formula & symmetry & functional & result \\
\hline
Cu$_3$PtO$_6$ & R3, No. 146 & r2SCAN & average second-order on-site IFC of Cu atoms 222 N/m; average second-order on-site IFC of Pt atoms 640 N/m; average second-order on-site IFC of O atoms 201 N/m \\
Y$_2$ZnMnO$_6$ & P2$_1$/c, No. 14 & r2SCAN+U & average second-order on-site IFC of Y atoms 217 N/m; average second-order on-site IFC of Zn atoms 153 N/m; average second-order on-site IFC of Mn atoms 465 N/m; average second-order on-site IFC of O atoms 191 N/m \\
lautite (CuAsS) & Pnma & r2SCAN & average second-order on-site IFC of Cu atoms 74 N/m; average second-order on-site IFC of As atoms 166 N/m; average second-order on-site IFC of S atoms 149 N/m \\
Sr$_2$P$_2$S$_6$ & P2$_1$/c, No. 14 & r2SCAN & average second-order on-site IFC of Sr atoms 61 N/m; average second-order on-site IFC of P atoms 395 N/m; average second-order on-site IFC of S atoms 146 N/m \\
AgZnF$_5$ & P$\bar{1}$, No. 2 & r2SCAN & average second-order on-site IFC of Ag atoms 452 N/m; average second-order on-site IFC of Zn atoms 184 N/m; average second-order on-site IFC of F atoms 119 N/m \\
TeSeO$_4$ & Cc, No. 9 & r2SCAN & average second-order on-site IFC of Te atoms 335 N/m; average second-order on-site IFC of Se atoms 507 N/m; average second-order on-site IFC of O atoms 203 N/m \\
Tb$_3$Si$_2$S$_8$I & C2/c, No. 15 & r2SCAN & average second-order on-site IFC of Tb atoms 97 N/m; average second-order on-site IFC of Si atoms 328 N/m; average second-order on-site IFC of S atoms 152 N/m; average second-order on-site IFC of I atoms 55 N/m \\
BaTaNbS$_6$ & P3, No. 143 & r2SCAN+rVV10 & average second-order on-site IFC of Ba atoms 47 N/m; average second-order on-site IFC of Ta atoms 219 N/m; average second-order on-site IFC of Nb atoms 233 N/m; average second-order on-site IFC of S atoms 133 N/m \\